Calculations on As₂GaNi₈ in Immm (species: O2) with r2SCAN+rVV10 yield an energy release (−ΔE) on reactive uptake of O₂ of 5.53 eV per molecule and a gravimetric O₂ uptake in the first step of 3.5 %.

With r2SCAN, we obtain for LaPd₃Pt₂ in Cmmm (species: O2) an energy release (−ΔE) on reactive uptake of O₂ of 7.44 eV per molecule and a gravimetric O₂ uptake in the first step of 0.9 %.

Calculations on O₂₄Pb₈Ti₇V in Pm3̄m (species: O2) with HSE06 yield an energy release (−ΔE) on reactive uptake of O₂ of 1.10 eV per molecule and a gravimetric O₂ uptake in the first step of 1.2 %.

With r2SCAN, we obtain for LaNiP₂Sc in P6₃mc (species: O2) an energy release (−ΔE) on reactive uptake of O₂ of 9.61 eV per molecule and a gravimetric O₂ uptake in the first step of 2.6 %.